Simulation summary

Compound & Space group & Theory & Remark & Energy of mixing from Sn3GeTe4 and Sn3GeSe4 in the P4/mmm structure [meV/atom] \\
\hline
Sn6Ge2TeSe7 & I4/mmm & optB88-vdW & doubtful: it includes the strain energy of another functional's geometry & -0.349 \\